Calculated properties

crystal & space group & functional & remark & result \\
\hline
hexagonal ScHS & P-6m2, hexagonal & r2SCAN meta-GGA & - & average electron effective mass 0.88 m₀ \\
rhombohedral Bi2Ti3(PO4)6 & R3, rhombohedral & r2SCAN meta-GGA & - & shear modulus of elasticity 32.8 GPa; E-modulus 83.2 GPa; Poisson coefficient 0.27; density ρ 4.08 g cm⁻³; B 59.2 GPa; elastic anisotropy (universal index) 0.44 \\
La2Pd3AgZn4 & P-4m2 & r2SCAN meta-GGA & - & perceptual lightness L* 80; CIELAB a* (+ red, − green) -2; CIE b* 5; C* 6 \\
tetragonal Ba5Mg4Ag & P4/mmm, tetragonal & r2SCAN meta-GGA & - & Ba 5p orbital occupancy per atom 6.0; band center ε_5p − EF of occupied Ba states -14.26 eV; Ag 4d orbital occupancy per atom 9.9; band center ε_4d − EF of occupied Ag states -4.66 eV \\
orthorhombic Li2PdO2 & Immm, orthorhombic & r2SCAN meta-GGA & - & first-order pressure coefficient of the electronic gap 16.3 meV/GPa; computed slope of Eg versus the natural logarithm of volume -1.60 eV; computed hydrostatic deformation potential of the lowest direct gap (dE/d ln V) -1.53 eV; B 98.1 GPa \\
trigonal UZrPN2 & P3m1, trigonal & r2SCAN meta-GGA & - & nearest-neighbour bond length d(U–N) 2.17 Å; nearest-neighbour bond length d(Zr–N) 2.21 Å; nearest-neighbour bond length d(Zr–P) 2.82 Å \\
tetragonal CaIr4Ge2 & P4_2/mnm, tetragonal & r2SCAN meta-GGA & - & Bader partial charge averaged over Ca sites 1.43 e; Bader partial charge averaged over Ir sites -0.52 e; Bader partial charge averaged over Ge sites 0.33 e \\
La5Sn3S & P63/mcm & r2SCAN meta-GGA & - & D(EF) 0.49 per eV per atom \\
La2Pd3Ge & Fmmm & r2SCAN meta-GGA & - & plasma energy 2.61 eV; root mean square (RMS) electron velocity on the Fermi surface 2.88 ×10⁵ m/s; product of resistivity and mean free path 23.9 ×10⁻¹⁶ Ω m²; ωp,min 2.10 eV; highest plasma frequency ωp in any direction 3.00 eV; ρ0λ along the best axis 20.3 ×10⁻¹⁶ Ω m² \\
Sc6RhAl2 & P-62m & r2SCAN meta-GGA & - & bandwidth of hyperbolic dispersion 0.00 eV; average interband contribution to Im(ε) in the 800–2500 nm range 34 \\
tetragonal Ba2YCu3O6 & P4/mmm & r2SCAN meta-GGA & - & density-of-states mass of conduction electrons 2.3 m₀; CB effective density of states at 300 K 8.9e+19 per cm³; energy offset of the next same-spin conduction band 0.00 eV; hole effective mass 3.2 m₀; valence band DOS mass 9.4 m₀; effective density of states for holes at T = 300 K 7.3e+20 per cm³ \\
monoclinic C5H3AgBrNO3S & C2/c, monoclinic & r2SCAN+rVV10 & - & mean Br Bader volume 31.8 Å³ \\
TaNi15Ge4 & P4/mmm & r2SCAN meta-GGA & - & interband imaginary permittivity ε″ at 0.5 eV 24; interband imaginary permittivity ε″ at 0.75 eV 47; interband imaginary permittivity ε″ at 1 eV 58; interband imaginary permittivity ε″ at 1.25 eV 70; interband imaginary permittivity ε″ at 1.5 eV 53; interband imaginary permittivity ε″ at 2 eV 26 \\
triclinic C30H36Br2N2O4 & P-1, triclinic & r2SCAN+rVV10 & - & electric field gradient (EFG) Vzz at nitrogen nuclei -6.19 ×10²¹ V/m²; asymmetry parameter η of the N EFG tensor 0.07; abs(CQ) for N 3.06 MHz; highest zero-field quadrupole resonance frequency of the N nuclei 2.35 MHz; electric field gradient (EFG) Vzz at bromine nuclei 79.7 ×10²¹ V/m²; asymmetry parameter η of the Br EFG tensor 0.29 \\
monoclinic Nb2RhTe4 & C2/m, monoclinic & r2SCAN meta-GGA & metallic, and in good metals electrons carry most of the heat & ratio of bulk modulus to shear modulus 1.94; speed of sound (longitudinal) 4.18 km s⁻¹; shear wave velocity 2.31 km s⁻¹; average sound velocity 2.58 km s⁻¹; Debye temperature TD 268 K; minimum lattice thermal conductivity κ_min 0.60 W m-1 K-1 \\
monoclinic Ta3NbRu & C2/m, monoclinic & r2SCAN meta-GGA & - & Ta-5d N(EF) per eV per Ta atom 0.47; Nb-4d N(EF) per eV per Nb atom 0.46; Ru-4d N(EF) per eV per Ru atom 0.29 \\
tetragonal Li6CuF8 & I4/mmm, tetragonal & HSE06 hybrid DFT & - & computed smallest direct gap 4.36 eV \\
HP-KB3O5 & C2/c & r2SCAN shifted to the HSE06 gap & - & principal index of refraction at λ = 589 nm with vibration direction 51° from c 1.55; n (E ∥ b, λ = 589 nm) 1.60; n (λ = 589 nm, E at 37° to a) 1.62 \\
monoclinic K3CeTh2Se6 & C2/m, monoclinic & r2SCAN+rVV10 & - & V/N 30.1 Å^3/atom \\
rhombohedral C9H21ClF3N3Si & R3c, rhombohedral & r2SCAN+rVV10 & - & energy above the convex hull 133 meV per atom; cohesive energy Ec 4.26 eV/atom; density ρ 1.56 g cm⁻³ \\
tetragonal MoNi6Pd & P4/mmm, tetragonal & r2SCAN meta-GGA & - & maximum ρλ over the transport axes 30.3 ×10⁻¹⁶ Ω m² \\
Tl5BrCl4 & R-3m & r2SCAN+rVV10 & - & Bader partial charge averaged over Tl sites 0.72 e; Bader partial charge averaged over Br sites -0.67 e; Bader partial charge averaged over Cl sites -0.73 e \\
tetragonal Ba3Cu2Sc2O5S2 & I4/mmm, tetragonal & r2SCAN with spin–orbit coupling & - & spin splitting ΔEVB 0.00 meV; linear spin-splitting coefficient for holes 0.00 eV Å; conduction-band spin splitting 0.00 meV; spin-splitting strength α in the conduction band 0.00 eV Å \\
monoclinic RbNaCeS3 & P2_1/m, monoclinic & HSE06 hybrid DFT & - & computed smallest direct gap 2.33 eV; computed band gap including spin-orbit coupling 2.10 eV; computed min. direct gap (incl. SOC) 2.21 eV \\